{"compound": "Co₂AlSi₂", "space_group": "P-3m1", "system": "point defect Mo_Al, 1 of 6 replaced", "method": "HSE", "energy of substitution [eV]": 2.32}
{"compound": "V₄AlSe₈", "space_group": "F-43m", "system": "point defect Sn_V, 1 of 8 replaced", "method": "PET-OMat-S (machine-learned potential)", "energy of substitution [eV]": 1.37}
{"compound": "In₄GaBAs₆", "space_group": "P1", "system": "point defect Si_B, 1 of 4 replaced", "method": "r²SCAN", "remark": "doubtful", "energy of substitution [eV]": -1.40}
{"compound": "FeSi₂", "space_group": "P4/mmm", "system": "point defect Ir_Si, 1 of 16 replaced", "method": "GGA-PBEsol", "energy of substitution [eV]": 0.80}
{"compound": "TiIrAl₅", "space_group": "P4/mmm", "system": "point defect Ru_Ir, 1 of 4 replaced", "method": "PET-MAD-S 1.6 (machine-learned potential)", "energy of substitution [eV]": 0.65}
{"compound": "Mg2VNi9", "space_group": "P4/mmm", "system": "Ta substituting for V, 1 in 4", "method": "GGA-PBEsol", "energy of substitution [eV]": -0.46}
{"compound": "MgNi₂Si₂", "space_group": "I4/mmm", "system": "point defect Zn_Si, 1 of 10 replaced", "method": "r²SCAN+rVV10", "energy of substitution [eV]": 0.97}
{"compound": "BaPtBi₃", "space_group": "P1", "system": "point defect La_Ba, 1 of 6 replaced", "method": "PET-MAD-S 1.6 (machine-learned potential)", "energy of substitution [eV]": -0.01}
{"compound": "Hf2ZrSnSe8", "space_group": "P2/m", "system": "Sb substituting for Se (site 3 of 4), 1 in 16", "method": "rVV10", "remark": "doubtful: this method may have relaxed the cell to another structure than the given one", "energy of substitution [eV]": 1.30}
{"compound": "NiAg₈", "space_group": "I4/mmm", "system": "point defect Pd_Ag (next to 10 Ag and 2 Ni), 1 of 24 replaced", "method": "r²SCAN", "energy of substitution [eV]": -0.28}
{"compound": "cubic Laves phase GdIr₂", "system": "point defect Hf_Gd, 1 of 8 replaced", "method": "r²SCAN", "energy of substitution [eV]": 0.59}
{"compound": "ordered Ga₀.₇₅Al₀.₂₅P₀.₂₅As₀.₇₅", "space_group": "Pmm2", "system": "point defect Zn_Al, 1 of 4 replaced", "method": "GGA-PBEsol", "remark": "doubtful", "energy of substitution [eV]": 0.94}
{"compound": "LaAgCdP2", "space_group": "P3m1", "system": "Ni substituting for Ag, 1 in 9", "method": "MACE-MPA-0 (machine-learned potential)", "energy of substitution [eV]": -0.09}
{"compound": "MnPd₉Ag₂", "space_group": "P4/mmm", "system": "point defect Co_Pd (site 1 of 4), 1 of 18 replaced", "method": "r²SCAN", "energy of substitution [eV]": 0.24}
{"compound": "CoNi₃Cu₄", "space_group": "P4mm", "system": "point defect Li_Cu (site 2 of 3), 1 of 16 replaced", "method": "GGA-PBEsol", "energy of substitution [eV]": -0.07}
{"compound": "La2SnI2", "space_group": "R-3m", "system": "Sr substituting for La, 1 in 14", "method": "PET-OMat-S+D3(BJ) (machine-learned potential)", "energy of substitution [eV]": 0.29}
{"compound": "CoNi₃Ge₂Si₂", "space_group": "Amm2", "system": "point defect Pt_Co, 1 of 4 replaced", "method": "HSE", "energy of substitution [eV]": -1.02}
{"compound": "rock-salt InAs", "system": "point defect Pd_In, 1 of 16 replaced", "method": "HSE", "remark": "doubtful", "energy of substitution [eV]": -0.49}
{"compound": "zinc-blende BeTe", "system": "point defect Co_Be, 1 of 16 replaced", "method": "GGA-PBEsol", "energy of substitution [eV]": 1.66}
{"compound": "ordered MgIn₄.₅Ga₀.₅", "space_group": "P4/mmm", "system": "point defect Sn_Mg, 1 of 4 replaced", "method": "HSE", "energy of substitution [eV]": 0.45}
{"compound": "D022 TaPd3", "space_group": "I4/mmm", "system": "Au substituting for Pd (site 2 of 2), 1 in 27", "method": "DFT-LDA", "remark": "doubtful: it includes the strain energy of another functional's geometry", "energy of substitution [eV]": 0.55}
{"compound": "Ti3Nb2Ge3", "space_group": "P63/mcm", "system": "Ta substituting for Ti, 1 in 12", "method": "GGA-PBEsol", "energy of substitution [eV]": 0.74}
{"compound": "paramontroseite VO₂", "space_group": "Pnma", "system": "point defect Cl_O (site 1 of 2), 1 of 16 replaced", "method": "r²SCAN+rVV10", "energy of substitution [eV]": 2.48}
{"compound": "černýite (Cu₂CdSnS₄)", "system": "point defect Si_Cu, 1 of 8 replaced", "method": "r²SCAN", "energy of substitution [eV]": 2.07}
{"compound": "chalcopyrite CdGeP₂", "space_group": "I-42d", "system": "point defect Nb_Ge, 1 of 8 replaced", "method": "GGA-PBEsol", "energy of substitution [eV]": 0.52}
{"compound": "ordered Cd₀.₅Zn₀.₅S", "space_group": "I-4m2", "system": "point defect Al_Zn, 1 of 8 replaced", "method": "MACE-MPA-0 (machine-learned potential)", "energy of substitution [eV]": -0.23}
{"compound": "Ti2Ga", "space_group": "I4/mmm", "system": "Al substituting for Ga, 1 in 9", "method": "MACE-MPA-0 (machine-learned potential)", "energy of substitution [eV]": 0.24}
{"compound": "L12 NbRu3", "space_group": "Pm-3m", "system": "Mn substituting for Nb, 1 in 8", "method": "OFR2", "remark": "doubtful: it includes the strain energy of another functional's geometry", "energy of substitution [eV]": 1.23}
{"compound": "ordered Hf₀.₅Zr₀.₅As₀.₅P₀.₅", "space_group": "P-6m2", "system": "point defect Se_P, 1 of 8 replaced", "method": "HSE", "energy of substitution [eV]": 0.84}
{"compound": "Au2ZnAt4", "space_group": "P-42m", "system": "Mg substituting for Au, 1 in 8", "method": "HSE", "remark": "doubtful: it includes the strain energy of another functional's geometry", "energy of substitution [eV]": -0.85}
{"compound": "InAlO2", "space_group": "R-3m", "system": "Ge substituting for Al, 1 in 7", "method": "r²SCAN", "remark": "doubtful: two programs disagree under PBEsol", "energy of substitution [eV]": 4.36}
{"compound": "2H-YCuO2", "space_group": "P63/mmc", "system": "W substituting for Cu, 1 in 8", "method": "HSE", "remark": "doubtful: it includes the strain energy of another functional's geometry", "energy of substitution [eV]": 4.10}